First-principles data

[r²SCAN ΔSCF on r²SCAN+rVV10 geometries] clean AlN(10-10) slab, surface Al atom (bonded to 3 N, and to Cl of the adsorbate; 0.1 Å above the adsorbate-free surface's top heavy atom) beside reacted Cl2 (split into Cl (on Al) and Cl (on N)), 1.08 nm⁻² coverage (remark: its lab check passed, but had no case like this; its calibration, in a metal, may not carry over; other products may be lower): core-level Al 2p3/2 binding energy (from the vacuum level of the adsorbate-free surface, calibrated to one measured line) = 78.62 eV
[HSE06 ΔSCF on r²SCAN+rVV10 geometries] clean (1-102)-oriented α-Al2O3 surface, surface Al atom (bonded to 5 O, and to Cl of the adsorbate; 0.3 Å below the adsorbate-free surface's top heavy atom) beside intact adsorbed HfCl4, 0.82 nm⁻² coverage (remark: its lab check passed, but had no case like this; its calibration, in a metal, may not carry over): core-level Al 2p3/2 binding energy (from the vacuum level of the adsorbate-free surface, calibrated to one measured line) = 79.53 eV